m-phase ZrO₂ (P21/c) containing yttrium at 3.12% and vanadium at 3.12% of all cations (fully relaxed, single Zr₃₀YVO₆₄ SQS) was studied in r2SCAN+rVV10, where its average bond distance of V to its bonded neighbors equals 1.832 Å.